C-for-Si substitution in the near-interface region of the SiO₂/4H-SiC(11̄00) stack, interface 2, 2.1 Å deep in SiC (4H polytype), site with C coordination number 4 | r²SCAN (remark: one site in one model; the same calculation in HSE06 missed its lab check) | effective correlation energy U (charge 0) 4.03 eV
Si (space group Fd3̄m), (111) cleavage through a layer of substitutional P on Si sites, 3.9 P atoms/nm² (1 per 2 primitive surface cells), charge-neutral supercell, cleaved between atomic layers 2.36 Å apart, P on the relaxed cleavage surface | r²SCAN | Bader charge of P -1.17 e | shortest P-Si distance 2.318 Å | height of P above the outermost host atom 0.21 Å | magnetic moment of P 0.01 μB
bare Cu(111), N atom (bonded to 2 C and Zr, and to Cu of the surface; one of 2 alike) of intact adsorbed Zr(NMe2)4, coverage 0.67 per nm² | r2SCAN+rVV10 | bond length N-C 1.46 Å | bond length N-Zr 2.16 Å | bond length N-Cu (to the surface) 2.15 Å | height above the adsorbate-free surface's top heavy atom 2.4 Å
gaseous TeO2F2, name: difluorodioxotellurium | G0W0@ωB97X-D3(BJ)//ωB97X-D3(BJ) (remark: not checked against measurements) | binding energy of occupied level 8 (counted from the highest, with levels of like energy grouped) 18.9 eV | binding energy of occupied level 9 (counted from the highest, with levels of like energy grouped) 22.0 eV | binding energy of occupied level 10 (counted from the highest, with levels of like energy grouped) 30.4 eV | binding energy of occupied level 11 (counted from the highest, with levels of like energy grouped) 31.6 eV | binding energy of occupied level 12 (counted from the highest, with levels of like energy grouped) 38.3 eV | binding energy of occupied level 13 (counted from the highest, with levels of like energy grouped) 39.0 eV
cluster of 5 Bi atoms on Ir(111), putative global minimum, unreacted with the surface | GGA-PBEsol (remark: the same calculation in r2SCAN+rVV10 missed its lab check; a larger cell may hold a lower, longer shape) | binding energy per atom against isolated adatoms (positive if bound) -0.17 eV | energy to detach one atom as an isolated adatom -0.29 eV | binding energy per atom against free atoms (positive if bound) 4.44 eV | energy to split into adsorbed clusters of 3 and 2 atoms -0.49 eV
amorphous ternary oxide containing indium and zinc in a mole ratio of 5 to 1, O atom (bonded to 4 In; 3.52 Å from the defect) at interstitial H (charge -1; as a hydroxyl; nearest metals Zn at 2.4 Å, In at 2.6 Å, In at 2.6 Å, In at 2.7 Å and In at 2.9 Å) | HSE06 on r2SCAN geometries (remark: such values missed their lab check; a learned potential made the glass; metals trap two of the electrons, and in HSE06 such forms are almost never as stable as charge +1; includes a lasting rearrangement of the glass) | quadrupole coupling C_Q of ¹⁷O 3.37 MHz
V_O in a-In-Ga-Zn-O (In:Ga:Zn = 3:2:1), N = 174 atoms, sample 1 | HSE06 (relaxed in HSE06) + transition-state theory with r2SCAN prefactors (remark: a learned potential made the glass; not checked against measurements) | log10 of the diffusivity's Arrhenius prefactor in cm²/s (charge +2, 100 to 400 °C) -0.1
(1̄11)-oriented monoclinic HfO₂ after surface hydroxylation (2.3 × 10¹⁴ terminal and 2.3 × 10¹⁴ bridging OH groups/cm²), surface Hf atom (bonded to 6 O, and to N of the adsorbate; 1.6 Å below the adsorbate-free surface's top heavy atom) beside the adsorbed product of the step O-Ta(NMe2)4* + H2O → O-Ta(NMe2)3(OH)* + HNMe2 (earlier: Ta(NMe2)5 binds at O-H and loses NMe2 as HNMe2), adsorbate coverage of 0.76 per nm² | r2SCAN on r2SCAN+rVV10 geometries (remark: the product may have lower forms) | Bader charge of Hf (ground state) 2.61 e | Bader charge of Hf (with the core hole, counting its charge) 2.74 e
rhombohedral LaAlO3 (space group R-3c), Bi on Al's site, net spin 0 μB at charge +2 and 1 μB at charge +1 | HSE (remark: one charge is never the lowest (negative U)) | mass-weighted displacement ΔQ between the charge states (+2/+1) 1.49 amu^½ Å | largest displacement of an atom between the charge states (+2/+1) 0.10 Å
amorphous ternary oxide containing indium and gallium in a mole ratio of 1 to 5, O atom (bonded to 1 In and 2 Ga; 3.43 Å from the defect) at interstitial H (charge -1; as H on metal; nearest metals In at 1.8 Å, In at 2.0 Å, Ga at 2.8 Å, Ga at 2.8 Å and In at 3.2 Å) | r²SCAN (remark: such values missed their lab check; a learned potential made the glass; usually not the lowest form at this charge; includes a lasting rearrangement of the glass; the sign means little, as η is near 1) | quadrupole coupling C_Q of ¹⁷O -5.02 MHz | field-gradient asymmetry η 0.90
Ge (space group Fd3̄m), ordered alloy with Sb substituting for 1 of 16 Ge atoms, cell formula Ge₁₅Sb, SG R3m, charge 0, tensile axis [111], other σij = 0 | GGA-PBEsol | true tensile stress (at 1% tensile strain) 0.68 GPa | true tensile stress (at 2.5% tensile strain) 2.14 GPa | true tensile stress (at 5% tensile strain) 4.59 GPa | true tensile stress (at 7.5% tensile strain) 6.88 GPa | true tensile stress (at 10% tensile strain) 8.46 GPa | true tensile stress (at 12.5% tensile strain) 9.91 GPa
the gas-phase oxidative addition Ru(tmm)(CO)2 + SiH4 → RuH(SiH3)(tmm)(CO)2, tmm: trimethylenemethane | ωB97M-V//ωB97X-D3(BJ) (remark: this method missed its lab check on transition metals' reaction enthalpies; a species has a lower, rearranged form; the bond is only partly broken in the product) | reaction enthalpy at 298 K -112.2 kJ/mol | Gibbs energy of reaction at 100 °C and 1 bar -57.4 kJ/mol | Gibbs energy of reaction at 200 °C and 1 bar -42.4 kJ/mol | Gibbs energy of reaction at 300 °C and 1 bar -27.7 kJ/mol | Gibbs energy of reaction at 400 °C and 1 bar -13.0 kJ/mol
bare bixbyite Y2O3(111), reaction Y* + CF3COOH(g) → Y(CF3COO)* + H* (on O) at a top Y atom (originally bonded to 5 O), 1.94 nm² cell | r2SCAN+rVV10 (remark: not checked against measurements; a state may be metastable) | reaction energy of the ligand's uptake -3.09 eV
Mo(CH2CHCH2)Cp(CO)2 adsorbed on Mo(111) | detailed balance with unit sticking on rev-vdW-DF2 (remark: this method missed its lab check on binding energies; some starts fell apart, so it may be short-lived) | log10 of the desorption rate constant in s⁻¹ (200 °C) -32.7 | log10 of the desorption rate constant in s⁻¹ (300 °C) -23.3 | log10 of the desorption rate constant in s⁻¹ (400 °C) -16.8
amorphous ternary oxide containing indium and gallium in a mole ratio of 1 to 2, O atom (bonded to 1 In and 2 Ga; 2.95 Å from the defect) at an O vacancy holding one H (charge -1; as H on metal; the missing O was bonded to 1 In and 2 Ga; nearest metals Ga at 1.7 Å, Ga at 1.9 Å, In at 2.2 Å, In at 3.2 Å and Ga at 3.5 Å) | LAK on r2SCAN geometries (remark: such values missed their lab check; a learned potential made the glass; the structure isn't a minimum in HSE06; metals trap two of the electrons, and in HSE06 such forms are almost never as stable as charge +1) | quadrupole coupling C_Q of ¹⁷O 5.57 MHz
(0001)-oriented α-quartz SiO₂ taken from a bare surface of siloxane bridges to a loading of 7.0 adsorbed HCl per nm², A = 1.44 nm² per surface cell | r2SCAN+rVV10 (remark: a rebuilt layer, which a real surface needn't reach) | shift of the vacuum level from the unmodified surface (against the potential deep in the slab) -0.43 eV
MgO, Li(Mg) defect, overall spin moment 1 μB when the defect charge is 0, 0 μB when it is -1 | DD-r2SCAN + one-dimensional multiphonon theory with HSE06 coupling (remark: from an extrapolated curve; near or past the s-wave limit, so it only shows fast capture; such values missed their lab check badly, and real capture can be far faster) | direct multiphonon capture cross-section at 300 K (hole capture at charge -1) 8.5e-13 cm²
3C-SiC (space group F-43m), O on C's site next to P on Si's site, 3C polytype, charge +1, C3v symmetry | PBEsol at r2SCAN's lattice | mean distance from O to 3 Si neighbours (for the defect's O) 1.819 Å | mean distance from P to 3 C neighbours (for the defect's P) 1.835 Å
[Ce(C₂H₅NO₂)₂(OH)₂(H₂O)₄]²⁺ in aqueous solution, dodecahedral, singlet, ligand bound by 2 carboxyl O, protonated at amine N ×2; ligand, in any protonation state: glycinate | ωB97M-V/SMD//B3LYP-D4 with no outer waters | intrinsic atomic orbital charge on Ce 1.33 e | mean intrinsic atomic orbital charge per glycinate ligand 0.34 e | mean intrinsic atomic orbital charge per water ligand 0.14 e | mean intrinsic atomic orbital charge per hydroxide ligand -0.29 e | intrinsic atomic orbital charge on the most positive H 0.429 e
interstitial carbon just below the aluminum-terminated (100) surface of NiAl, most stable subsurface site at depths of 2.15 to 4.3 Å, 1.5 C per nm² | r2SCAN+rVV10 on rescaled rev-vdW-DF2 geometries (remark: the same calculation in rev-vdW-DF2 missed its lab check on pure metals) | energy relative to C on the surface 3.16 eV
aqueous SiH(SiH₃)₂-H + HF₂⁻ reaction (Si-H cleavage, Si cluster model), 1 extra explicit H2O, 1 M etchant, associative mechanism | ωB97M-V/SMD//B3LYP-D4 (remark: this method missed its lab check; rough, as its top isn't a saddle; with so few waters the barrier may be far off) | log10 of the Eyring rate per bond in s⁻¹ (25 °C, 1 mol/L of etchant) -1.3 | log10 of the second-order Eyring rate constant per bond in L mol⁻¹ s⁻¹ (25 °C, dilute limit) -1.3
the aqueous cleavage of the Ga-N bond of GaCl2(H2O)-NHGa(OH)2(H2O) (a cluster model of GaN) by water, 3 further explicit waters, in pure water, hydrolysis | LC-ωPBE-D3(BJ)/SMD//B3LYP-D4 (remark: this method missed its lab check; the metal has fewer neighbors than in many solids, so may react far more easily than its film; the metal may hold too few waters; ωB97M-V's barriers on metals are below measured ones; forms with a further bridge, which can be much lower, were left out) | Gibbs energy barrier at 25 °C (largest rise from the reactants or any minimum reached first) 58.6 kJ/mol | log10 of the Eyring rate per bond in s⁻¹ (25 °C, in pure water) 2.5
Si0.5Ge0.5(100), with OH on each dimer's Si and H on its Ge, on alternate sides of the row, Al atom (in C4H10Al; bonded to 2 C, and to O of the surface) of reacted AlEt3 (split into C4H11AlO (with OH from the slab, with no bond to the surface) and C2H5 (on Si)), coverage 0.82 per nm² | r2SCAN ΔSCF on r2SCAN+rVV10 geometries (remark: its lab check passed, but had no case like this; one random arrangement of the alloy; its calibration, in a metal, may not carry over; other products may be lower) | core-level Al 2p3/2 binding energy (from the vacuum level of the adsorbate-free surface, calibrated to one measured line) 78.47 eV
Ni₂Al₃ (space group P3̄m1), V_Ni–N complex, N adjacent to 4 Al | RPBE on rescaled r2SCAN geometries (remark: not checked against measurements; the lowest interstitial has a host atom off its site, which may take a high barrier to reach; in the undisturbed crystal it would dissolve less, bind to vacancies more strongly and perhaps move faster) | binding energy of interstitial N to the vacancy (positive if they attract, without zero-point energy) 1.09 eV | binding energy of interstitial N to the vacancy (positive if they attract, with zero-point energy from r2SCAN) 1.09 eV
an O vacancy in amorphous In-Sb oxide (In:Sb = 5:1), Fermi level at the conduction band minimum, against ½O2 | DD-PBE0 (remark: a learned potential made the glass; not checked against measurements) | standard deviation over sites of the formation energy (charge +2) 0.65 eV
In dangling bond (backed by two P and one O) with Si in place of the In near the interface of HfO2 on In-terminated InP(001), interface 2: InP(001)/HfO₂, lower InP face, cation termination, 1.0 Å into InP | HISS (remark: one site in one model; shallow levels aren't counted) | stable charge across the gap of InP 2 e
amorphous 2:1:1 indium-gallium-zinc oxide, In atom (bonded to 6 O; 3.97 Å from the defect) at an O vacancy holding one H (charge +1; as H on metal; the missing O was bonded to 1 In, 2 Ga and 1 Zn; nearest metals Ga at 1.8 Å, Zn at 1.8 Å, In at 2.2 Å, Ga at 2.9 Å and In at 3.7 Å) | r²SCAN (remark: such values missed their lab check, which had only other elements; a learned potential made the glass) | quadrupole coupling C_Q of ¹¹⁵In 138 MHz | field-gradient asymmetry η 0.48
beta-Ga₂O₃ (space group C2/m), (Ti(Ga)–Be(Ga)) defect complex, charge 0, at a 4-fold site of Ga and a 6-fold site of Ga, C1 symmetry, atom: the defect's Be, with 4 O as neighbours | r²SCAN | single-atom (Einstein) wavenumber (stiffest axis, with all other atoms held) 726 cm-1 | single-atom (Einstein) wavenumber (middle axis, with all other atoms held) 604 cm-1 | single-atom (Einstein) wavenumber (softest axis, with all other atoms held) 401 cm-1
RuSi (space group Pm3̄m), constant hydrostatic P = 4 GPa, tension ∥ [111], other σij relaxed, σ and ε referenced to the state under P alone | r²SCAN | strain enthalpy (at 1% tensile strain) 0.8 meV/atom | strain enthalpy (at 2.5% tensile strain) 5.3 meV/atom | strain enthalpy (at 5% tensile strain) 20.8 meV/atom | strain enthalpy (at 7.5% tensile strain) 44.7 meV/atom
bare β-Si3N4(0001), C atom (bonded to 3 H and C; C-C 1.54 Å; one of 3 alike) of intact adsorbed W(NtBu)2(NMe2)2, coverage 0.67 per nm² | HSE06 ΔSCF on r2SCAN+rVV10 geometries (remark: its lab check passed, but had no case like this; the surface is metastable, as it has a lower form; partly dissociated, with a bond stretched by over 18%) | core-level C 1s binding energy (from the vacuum level of the adsorbate-free surface, calibrated to one measured line) 291.03 eV
gas-phase dissociative ionization e⁻ + MgCpPh → MgPh + Cp⁺ + 2 e⁻ | B2GP-PLYP-D3(BJ)//ωB97X-D3(BJ) (remark: not checked against measurements) | thermochemical threshold energy at 0 K 11.80 eV
amorphous ternary oxide containing gallium and zinc in a mole ratio of 1 to 2, O atom (bonded to 2 Ga and 2 Zn; 3.04 Å from the defect) at an O vacancy holding one H (charge +1; as H on metal; the missing O was bonded to 2 Ga and 1 Zn; nearest metals Zn at 1.9 Å, Ga at 2.0 Å, Ga at 2.4 Å, Zn at 3.2 Å and Ga at 3.3 Å) | r²SCAN (remark: such values missed their lab check; a learned potential made the glass; the sign means little, as η is near 1) | quadrupole coupling C_Q of ¹⁷O -2.05 MHz | field-gradient asymmetry η 0.94